## bare C54-TiSi2(001) surface relative to amorphous SiO2 (OH density 4.1 nm⁻²), initial uptake of tricarbonyl(trimethylenemethane)ruthenium after the inhibitor butylphosphonic acid (100 Pa; a full layer wherever it stays), precursor partial pressure 10 Pa
transition-state theory on optB88-vdW//r²SCAN+rVV10 (no better than guessing on published processes) results
remark: r2SCAN+rVV10 missed its lab check on sticking probabilities; first steps on ideal surfaces, not a film's selectivity; one patch of a glass that a learned potential made; the reference surface relaxed to a lower form; the slab has a lower form; this approach missed its lab check on selectivity; uptake on SiO2 may be too high; uptake on TiSi2(001) may be too low
base-10 logarithm of the TiSi2(001)-to-SiO2 uptake rate ratio at 150 °C: -4.3
base-10 logarithm of the TiSi2(001)-to-SiO2 uptake rate ratio at 250 °C: -3.6